| compound | case | method | remark | result |
|---|---|---|---|---|
| polar orthorhombic (Pca21) Hf0.5Zr0.5O2 | clamped to the polar phase's (011) plane at -2% biaxial strain, in its own lowest orientation, one quasi-random Hf16Zr16O64 cell | r2SCAN+rVV10 | - | effective coordination number of Hf 6.8; mean bond length of Hf 2.120 Å; effective coordination number of Zr 6.8; mean bond length of Zr 2.133 Å; effective coordination number of O 3.4; mean bond length of O 2.125 Å |
| perovskite SrHfO3 with 1 C for Hf in 8 formula units | stress-free, space group P1 | r2SCAN+rVV10 | not checked against measurements | effective coordination number of Hf 5.6; largest displacement of Hf from its ideal site 0.15 Å; mean bond length of C 1.292 Å; shortest bond of C 1.288 Å; effective coordination number of C 3; largest displacement of C from its ideal site 1.18 Å |